Computed values

According to HSE06 on r2SCAN geometries, an O atom (bonded to 2 In and 1 Zn at 1.95 to 2.09 Å) in amorphous InGaZnO4 (cooled at 3 K/ps) (defect-free, quenched sample 2) (remark: such values missed their lab check; a learned potential made the glass) has a quadrupole coupling C_Q of ¹⁷O of 4.99 MHz.